According to SOGGA, W3Te4 [P63/m] has a volume of 23 Å³/atom.